Formula  Symmetry  Theory  Theoretical absorption onset energy minus bandgap [eV]  Absorption threshold for vertical transitions at α = 10 μm⁻¹ [eV]  Direct optical absorption coefficient α at λ = 589 nm [per μm]  Ideal solar conversion efficiency of a 0.5 micron thick PV cell without phonon-assisted absorption [%]
Y6IrI10  P-1, #2  r2SCAN+rVV10 shifted to the HSE06 gap  0.05  1.89  14  11.6
CsSb2  C2/m, #12  r2SCAN+rVV10 shifted to the HSE06 gap  0.39  0.87  35  5.2
Mg4SiTe6  Cc, #9  r2SCAN+rVV10 shifted to the HSE06 gap  0.85  3.18  0.73  14.4
K4Y3InS8  R-3m, #166  r2SCAN+rVV10 shifted to the HSE06 gap  0.18  3.74  0.00  12.1